First-principles data

[DFT (r2SCAN)] Hf-Pd-Pt compound Hf2PdPt5 [P-62m], (11-20)-oriented surface: specific surface energy = 1.9 J/m^2
[DFT (r2SCAN)] lithium scandium antimonide (LiScSb) [F-43m], (311)-oriented surface, same orientation, cut at a different position: specific surface energy = 0.2 J/m^2
[DFT (r2SCAN)] Li-Mg-Au-Sn compound LiMgAuSn [F-43m], (331)-oriented surface: specific surface energy = 0.5 J/m^2
[DFT (r2SCAN)] Mo6SbS8(10-11) surface [R-3]: specific surface energy = 0.4 J/m^2
[r2SCAN+rVV10] Au-Hf-Al compound Au2HfAl [Fm-3m], (111)-oriented surface: specific surface energy = 1.4 J/m^2
[r2SCAN+rVV10] thallium actinium telluride (TlAcTe2) [Fm-3m], (111)-oriented surface: specific surface energy = 0.5 J/m^2
[r2SCAN+rVV10] monoclinic sodium azide(100) surface: specific surface energy = 0.3 J/m^2
[r2SCAN+rVV10] Sc-Re-Pt compound Sc2RePt [Fm-3m], (311)-oriented surface, same orientation, cut at a different position: specific surface energy = 2.0 J/m^2
[DFT (r2SCAN)] thorium vanadium nitride (Th2VN3) [Immm], (001)-oriented surface: specific surface energy = 1.5 J/m^2
[DFT (PBE)] CsRh2AsP(001) surface [I4mm], same orientation, cut at a different position: specific surface energy = 0.4 J/m^2
[DFT (r2SCAN)] potassium zirconium selenide (KZr3Se4) [P-6m2], (0001)-oriented surface, same orientation, cut at a different position: specific surface energy = 0.8 J/m^2
[r2SCAN+rVV10] α-thorium disilicide(105) surface: specific surface energy = 1.1 J/m^2
[DFT (PBE)] lanthanum aluminum germanide (LaAl2Ge2) [P-3m1], (10-12)-oriented surface: specific surface energy = 0.7 J/m^2
[DFT (r2SCAN)] BaMo3B3 [Pm-3n], (111) surface: specific surface energy = 1.2 J/m^2
[r2SCAN+rVV10] CsK2BN2(100) surface [I4/mmm]: specific surface energy = 0.5 J/m^2
[DFT (r2SCAN)] La-Mg-Ni-Au compound La3Mg3Ni2Au [P-62m], (11-21)-oriented surface, ISPIN = 1: specific surface energy = 0.9 J/m^2
[r2SCAN+rVV10] YHTe [P-6m2], (11-20) surface: specific surface energy = 1.0 J/m^2
[DFT (PBE)] cesium thorium rhenium phosphide (CsThRe4P4) [P4/mmm], (001)-oriented surface, same orientation, cut at a different position: specific surface energy = 0.5 J/m^2
[DFT (PBE)] BaTaSe3 [P63/mmc], (10-10) surface: specific surface energy = 0.2 J/m^2
[DFT (r2SCAN)] lead cerium nitride (PbCe2N2) [I4/mmm], (001)-oriented surface: specific surface energy = 0.9 J/m^2
[r2SCAN+rVV10] Ba-La-Au compound BaLaAu [P63mc], (0001)-oriented surface: specific surface energy = 0.4 J/m^2
[r2SCAN+rVV10] ThRu [Cmcm], (010) surface: specific surface energy = 1.2 J/m^2
[DFT (r2SCAN)] magnesium nickel boride (Mg2Ni6B) [Fm-3m], (111)-oriented surface: specific surface energy = 2.1 J/m^2
[DFT (r2SCAN)] C14 Laves phase KAg2(10-10) surface: specific surface energy = 0.3 J/m^2
[DFT (r2SCAN)] calcium palladium silicide (CaPdSi3) [I4mm], (110)-oriented surface: specific surface energy = 0.9 J/m^2
[DFT (r2SCAN)] Sc-W compound ScW2 [Fd-3m], (111)-oriented surface: specific surface energy = 2.6 J/m^2
[r2SCAN+rVV10] LiScAu2 [Fm-3m], (110) surface: specific surface energy = 1.2 J/m^2
[r2SCAN+rVV10] cuprite cuprous oxide(221) surface: specific surface energy = 1.1 J/m^2
[r2SCAN+rVV10] rhodium triarsenide(110) surface [Im-3]: specific surface energy = 1.5 J/m^2
[r2SCAN+rVV10] beta-molybdenum diboride(10-17) surface: specific surface energy = 3.2 J/m^2
[r2SCAN+rVV10] vacancy-ordered double perovskite potassium hexachlorotitanate(331) surface: specific surface energy = 0.2 J/m^2
[DFT (r2SCAN)] Sc-Pt-Sn compound ScPtSn [P-62m], (10-10)-oriented surface: specific surface energy = 1.4 J/m^2